Calculated properties

When one Co adatom at the A step of Ru(0001), the step with a square microfacet is calculated with transition-state theory on PBEsol (remark: the same calculation in r2SCAN+rVV10 missed its lab check on barriers), the rate per path of hopping along the step's foot (25 °C) is 0.0019 s⁻¹, the rate per path of hopping along the step's foot (100 °C) is 2.6 s⁻¹, the rate per path of hopping along the step's foot (250 °C) is 9700 s⁻¹ and the rate per path of hopping along the step's foot (400 °C) is 930000 s⁻¹. When molybdenum replacing gallium in luzonite Ga<sub>0.75</sub>Al<sub>0.25</sub>As (space group P-43m, #215) (an ordered alloy) is calculated with HSE06, the distance from the Mo atom to its nearest neighbour, As (charge +1) is 2.47 Å, the displacement of the Mo atom from the lattice site (charge +1) is 0.02 Å, the distance from the Mo atom to its nearest neighbour, As (charge 0) is 2.46 Å, the displacement of the Mo atom from the lattice site (charge 0) is 0.01 Å, the distance from the Mo atom to its nearest neighbour, As (charge -1) is 2.53 Å and the displacement of the Mo atom from the lattice site (charge -1) is 0.06 Å. When gaseous Ru(EtCp)Et (name: ethyl(ethylcyclopentadienyl)ruthenium) is calculated with binary-encounter-Bethe (BEB) theory on G0W0 levels//ωB97X-D3(BJ) (remark: not checked against measurements), the peak total electron-impact ionization cross section is 33.0 Å² and the electron energy at the peak of the ionization cross section is 70 eV. We ran rev-vdW-DF2 on CH2OH adsorbed on Ir(211) precovered with 12.8 F per nm² (1.09 nm² cell) and found that its net Bader charge on the adsorbate is 0.37 e, its work function change on adsorption is -0.13 eV and its highest harmonic wavenumber of the adsorbate is 3148 cm-1. When an O atom (neighbours In at 2.15 Å (which has 6 O), In at 2.15 Å (6 O), In at 2.18 Å (5 O), In at 2.19 Å (5 O); 2.98 Å from the defect) at an O vacancy holding one H (charge +1; as H on metal; the missing O was bonded to 2 In and 2 Zn; nearest metals Zn at 2.0 Å, In at 2.3 Å, In at 2.3 Å, Zn at 3.0 Å and Zn at 3.1 Å) in a-InGaZnO (In:Ga:Zn = 2:1:3) is calculated with r2SCAN ΔSCF (remark: not checked against measurements; a learned potential made the glass; without the cell's charged background, about 0.2 eV higher per unit of positive charge), the core-level O 1s binding-energy shift (relative to its element's mean in the defect-free film) is 0.38 eV. We ran ωB97M-V/SMD//B3LYP-D4 on the aqueous cleavage of the Si-O bond of Si(OH)3-OSi(OH)2F (a cluster model of SiO2) by H3PO4 (3 further explicit waters, etchant at 1 mol/L, associative path) (remark: this method missed its lab check) and found that its electronic energy of the product complex relative to the separated reactants is -59.0 kJ/mol. We ran PBEsol on HSE06 geometries on cadmium replacing gallium next to magnesium replacing gallium in hexagonal GaN (charge 0, spin 1, about Cs symmetry, nucleus: Cd with 4 N at 2.12 to 2.21 Å, part of the defect, 2.21 Å from the atom with the most spin) (remark: the isotropic part lacks core polarization) and found that its isotropic ¹¹¹Cd hyperfine coupling a is 149 MHz and its axial ¹¹¹Cd hyperfine coupling b (A∥ = a + 2b) is 12.4 MHz. We ran DD-r2SCAN on a substitutional gallium impurity next to a substitutional tellurium impurity in diamond cubic Si (space group Fd-3m, #227) (net spin 0 μB at charge +1 and 1 μB at charge 0) (remark: depends on the cell's size) and found that its transition level above valence band (+1/0) is 1.03 eV and its transition level below conduction band (+1/0) is 0.12 eV. We ran DLPNO-CCSD(T)/CBS//B3LYP-D4 plus ωB97M-V/SMD solvation on the aqueous oxidation of the Si-H bond of SiH3-H by peracetic acid with HF (3 further explicit waters, etchant at 1 mol/L, its parts already together, one-step oxidation) (remark: this method missed its lab check) and found that its Gibbs energy barrier at 25 °C (largest rise from the reactants or any minimum reached first) is 136.4 kJ/mol and its log10 of the Eyring rate per bond in s⁻¹ (25 °C, 1 mol/L of preassociated etchant) is -11.1. We ran r2SCAN on r2SCAN+rVV10 geometries on the reaction Si-N + HBr → Si-Br + H-N of one molecule with one Si-N bond in amorphous Si<sub>28</sub>B<sub>24</sub>N<sub>54</sub>C<sub>8</sub>H<sub>10</sub> cell representing SiBCN with 8 at.% H (at one 1.67 Å bond picked as typical, with the attacked Si bonded to 3 N and 1 C, and the leaving N to 3 Si at angles of 124° and 140° to the bond) (remark: barely checked against measurements; the glass is a bond-switching model; other bonds change too; this glass's gap and easiest reactions may be those of defects; probably about 0.2 eV too low, to judge by coupled cluster on molecules; the attacked bond doesn't fully break) and found that its transition-state energy (relative to the free gas and the empty glass) is 7.22 eV and its activation barrier (from the molecule's lowest state beside the bond) is 0.17 eV. We ran HSE06 ΔSCF on r2SCAN+rVV10 geometries on a C atom (bonded to H and 2 O, and to O of the surface) of intact adsorbed HCOOH on clean m-HfO<sub>2</sub>(001) (coverage 0.95 per nm²) (remark: its lab check passed, but had no case like this; the surface is metastable, as it has a lower form; at best metastable, as a reacted form is lower; a bond of the surface opens) and found that its core-level C 1s binding energy (from the vacuum level of the adsorbate-free surface, calibrated to one measured line) is 295.36 eV. When calcium replacing aluminum next to chlorine replacing oxygen in alpha-Al<sub>2</sub>O<sub>3</sub> (in its lowest form at each charge) is calculated with DD-r2SCAN (remark: not checked against measurements), the relaxation volume (charge +2, Fermi level at the valence band top) is 24.1 Å³ and the relaxation volume (charge +2, Fermi level at the conduction band bottom) is 40.2 Å³. When antipolar Pbca ZrO<sub>2</sub> with a cation-site Mg fraction of 3.12% and O-site vacancy fractions of 1.56% compensating plus 3.12% uncompensated (stress-free, one quasi-random Zr31MgO61 cell) is calculated with r²SCAN (remark: not checked against measurements), the energy relative to the polar Pca21 phase is -6.9 meV per formula unit. When aqueous Hf–N bond scission via acid hydrolysis with H<sub>3</sub>O⁺ in a HfF<sub>3</sub>-NH<sub>2</sub> cluster representing the oxidized surface of hafnium nitride (3 further explicit waters, etchant at 1 mol/L, hydrolysis) is calculated with ωB97M-V/C-PCM//B3LYP-D4 (remark: this method missed its lab check; the change with temperature is unreliable; the metal has fewer neighbors than in many solids, so may react far more easily than its film; the metal may hold too few waters; ωB97M-V's barriers on metals are below measured ones), the log10 of the Eyring rate per bond in s⁻¹ (80 °C, 1 mol/L of etchant) is 7.3 and the log10 of the Eyring rate per bond in s⁻¹ (160 °C, 1 mol/L of etchant) is 8.4. When a surface Al atom (bonded to F and 3 N; 1.7 Å below the adsorbate-free surface's top heavy atom) beside intact adsorbed HNMe2 on AlN (0001) face with adsorbed fluorine (F/top-layer Al atomic ratio = 0.75) (coverage 1.00 per nm²) is calculated with PBEsol ΔSCF on r2SCAN+rVV10 geometries (remark: its lab check passed, but had no case like this; the slab has an unscreened polarization field; the slab's own field lowers the top's lines by roughly 0.55 eV against the substrate's; a bond of the surface opens), the core-level Al 2p3/2 binding-energy shift (relative to the substrate's own line) is -0.28 eV. We ran r²SCAN on Fe on Ga's site at the As core of the perfect 60° dislocation in GaAs (space group F-43m, #216) (Burgers vector 1/2⟨110⟩, line along ⟨110⟩, glide plane (111), core structure: glide set, with a 5/7 ring and a single period, one defect per 16.0 Å of line) (remark: not checked against measurements; includes the potential of a charged line, which depends on the cell) and found that its transition level above the bulk valence band (+1/0, at the core) is 0.42 eV and its transition level above the bulk valence band (0/-1, at the core) is 0.48 eV. When the gas-phase reaction TiH<sub>3</sub>Br + H<sub>2</sub> → TiH<sub>4</sub> + HBr is calculated with r2SCAN-D4//ωB97X-D3(BJ) (remark: the same calculation in ωB97M-V missed its lab check on transition metals' reaction enthalpies), the reaction enthalpy at 298 K is 213.1 kJ/mol. We ran r2SCAN ΔSCF on r2SCAN+rVV10 geometries on a C atom (bonded to 2 H and 2 F) of intact adsorbed CH2F2 on bare TiN(100) (coverage 0.86 per nm²) (remark: its lab check passed, but had no case like this; the hole is probably overscreened in this small cell) and found that its core-level C 1s binding energy (from the Fermi level, calibrated to one measured line) is 290.96 eV. We ran RPBE//r2SCAN+rVV10 on the reaction Ge-H* + BCl3 → Ge-Cl* + BHCl2 (ligand's swap with surface hydrogen) on Ge(100) (2×1) surface with two H per dimer, one on each dimer atom (1.28 nm² cell) (remark: not checked against measurements) and found that its activation barrier (from the adsorbed state) is 0.41 eV, its transition-state energy (relative to the separated reactants) is 0.91 eV, its reverse barrier (from the adsorbed products) is 0.38 eV and its overall barrier (largest rise from any state to a later one, desorption included) is 0.91 eV. We ran HSE06 on Hf on In's site next to a vacancy of Ga in InGaZnO4 (space group P2/m) (with its cations ordered, on the In site with 6 O neighbours at a mean 2.19 Å, net spin 1 μB at charge -1 and 0 μB at charge -2) (remark: such values missed their lab check) and found that its relaxation energy (charge -1, from the geometry of charge -2) is 0.89 eV, its Huang Rhys factor (charge -1, from the geometry of charge -2) is 34, its effective phonon energy (charge -1, along the -1/-2 configuration coordinate) is 21 meV, its relaxation energy (charge -2, from the geometry of charge -1) is 1.29 eV, its Huang Rhys factor (charge -2, from the geometry of charge -1) is 40 and its effective phonon energy (charge -2, along the -1/-2 configuration coordinate) is 28 meV. We ran LC-ωPBE-D3(BJ)/SMD//B3LYP-D4 with no outer waters and a literature proton hydration energy on the aqueous equilibrium [Ta(C2H3O2)2(OH)3] + H2O ⇌ [TaO(C2H3O2)2(OH)2(H2O)]⁻ + H⁺ (ligand, in any protonation state: acetate) (remark: the same calculation in ωB97M-V/SMD missed its lab check; the method's mean absolute error on like measurements is 4.1 log units) and found that its pKa at 25 °C is 6.1. When the short-circuited RuO<sub>2</sub>(100)/Pca2_1-Hf<sub>0.5</sub>Zr<sub>0.5</sub>O<sub>2</sub>(001)/RuO<sub>2</sub>(100) heterostructure with each electrode terminated by its O plane (8 cation planes thick, ordered alloy, rutile RuO2 strained to fit the film, abrupt single-domain model, polarization counted from cubic fluorite, with 1/2 O removed for each outermost cation at its top interface, polarized toward the top interface, polarity named as it started) is calculated with PBEsol on r2SCAN+rVV10 geometries (remark: not checked against measurements; the film didn't stay uniform, so its phase and any polarization are only the starting ones; the relaxation didn't fully converge; an electrode reconstructed; an energy is sensitive to spin; the reference film became distorted at an interface; includes any change in the interface's reconstruction), the energy change from the stoichiometric interface (relative to O2 at 0 K, uncorrected) is 3.17 eV per O removed. We ran RPBE on r2SCAN geometries on Bi on Ta's site in amorphous Ta50N32O18 (mean over sites) (remark: not checked against measurements; a learned potential made the glass; some hops differ from the host atom's; only 2 sites gave a value; sites were chosen for an easy hop of the host's atom) and found that its binding energy to a neighbouring Ta vacancy (positive if they attract) is 0.05 eV. When an O atom (bonded to 1 Ga and 3 Zn at 1.86 to 2.09 Å) in amorphous In-Ga-Zn oxide (In:Ga:Zn = 1:3:6) (defect-free, quenched sample 8) is calculated with LAK on r2SCAN geometries (remark: such values missed their lab check; a learned potential made the glass), the quadrupole coupling C_Q of ¹⁷O is -2.98 MHz. When W(CO)<sub>6</sub> on the clean bixbyite Y<sub>2</sub>O<sub>3</sub>(111) surface (coverage 0.52 per nm², intact) is calculated with r2SCAN+rVV10, the shortest bond from adsorbate O to surface Y is 2.37 Å, the shortest bond from adsorbate C to surface O is 1.35 Å, the largest change in W-C bond length on adsorption is 0.203 Å and the largest change in C-O bond length on adsorption is 0.110 Å. We ran ωB97M-V//r2SCAN+rVV10 on the ligand transfer F* + SiF3Cl → Cl* + SiF4, which hands Cl to a top Zn atom (originally bonded to 4 F and 1 O) on surface-fluorinated wurtzite ZnO(10-10), θ(F) = 11.9 nm⁻² (1.34 nm² cell) (remark: not checked against measurements; other bonds change too; the product has a lower form; the surface is metastable, as it has a lower form) and found that its reaction energy (from the separated reactants to the separated products) is -0.40 eV and its desorption energy of the gaseous product is 0.56 eV. We ran PBEsol on rescaled r2SCAN geometries on a free-standing 0.78 nm thick (101) film of Ta2Si (space group I4/mcm) (12 atomic layers, both faces Ta-terminated and cut 0.34 Å above the next Si layer, 300 K, current along [010]) (remark: not checked against measurements) and found that its ballistic conductance per width is 4.00 G₀/nm, its ballistic conductance per cross-sectional area is 0.398 ×10¹⁵ S/m², its ratio to the bulk's ballistic conductance per area is 1.01 and its ratio to the bulk's conductivity (at the same constant relaxation time) is 0.600. We ran HSE06 on Pt on Si's site in 3C-SiC (space group F-43m) (3C polytype, charge -1, spin 3/2, about Td symmetry, nucleus: C with 4 Si at 1.87 to 1.90 Å, 4.77 Å from the atom with the most spin, mean of 12 alike) and found that its principal ¹³C hyperfine value (smallest in size) is 6.31 MHz, its principal ¹³C hyperfine value (middle in size) is 6.32 MHz, its principal ¹³C hyperfine value (largest in size) is 8.93 MHz and its core-polarization part of the isotropic ¹³C hyperfine coupling is -0.70 MHz. When Si–N bond cleavage by H<sub>3</sub>PO<sub>4</sub> together with H<sub>3</sub>O⁺ in the silicon nitride cluster model Si(NHSiH<sub>3</sub>)(NH<sub>2</sub>)<sub>2</sub>-NH<sub>2</sub> in aqueous solution (3 further explicit waters, etchant at 1 mol/L, its parts already together, associative path) is calculated with r2SCAN-D4/SMD//B3LYP-D4 (remark: this method missed its lab check), the Gibbs energy of the reactant complex relative to the separated reactants (25 °C) is -41.8 kJ/mol, the Gibbs energy of the first transition state relative to the separated reactants (Si-O forms, 25 °C) is -24.6 kJ/mol, the Gibbs energy of the first intermediate relative to the separated reactants (adduct, 25 °C) is -99.1 kJ/mol, the Gibbs energy of the second intermediate relative to the separated reactants (adduct, 25 °C) is -97.9 kJ/mol, the Gibbs energy of the second transition state relative to the separated reactants (Si-N breaks, 25 °C) is -64.7 kJ/mol and the Gibbs energy of the product complex relative to the separated reactants (25 °C) is -165.8 kJ/mol. We ran r²SCAN on an In atom (bonded to 4 O; to 6 O without the defect; 3.38 Å from the defect) at an O vacancy holding one H (charge +1; as H on metal; the missing O was bonded to 1 In and 2 Ga; nearest metals Ga at 1.8 Å, Ga at 2.2 Å, In at 3.3 Å, In at 3.4 Å and Ga at 3.5 Å) in a-InGaZnO (In:Ga:Zn = 1:2:1) (remark: not checked against measurements; a learned potential made the glass; without the cell's charged background, about 0.2 eV higher per unit of positive charge; with the core hole its sign may differ) and found that its initial-state In 1s binding-energy shift (relative to its element's mean in the defect-free film) is 0.57 eV and its initial-state In 1s binding-energy shift (relative to the same atom without the defect) is 0.56 eV. We ran transition-state theory with Eckart tunneling on ωB97M-V//ωB97X-D3(BJ) (ωB97X-V for some structures) on the ligand redistribution NiCl<sub>2</sub>(g) + SiH<sub>2</sub>Cl<sub>2</sub>(g) → NiHCl(g) + SiHCl<sub>3</sub>(g) (remark: not checked against measurements) and found that its log10 of the reaction probability per collision (100 °C, high-pressure limit) is -9.5, its log10 of the reaction probability per collision (200 °C, high-pressure limit) is -8.5, its log10 of the reaction probability per collision (300 °C, high-pressure limit) is -7.8 and its log10 of the reaction probability per collision (400 °C, high-pressure limit) is -7.3. We ran optB86b-vdW on r2SCAN geometries on an interstitial antimony atom in TaTiN<sub>2</sub> (space group I4<sub>1</sub>/amd, #141) (an ordered alloy) (remark: not checked against measurements; it pushes an atom of N off its site) and found that its solution energy (against bulk Sb) is 12.51 eV.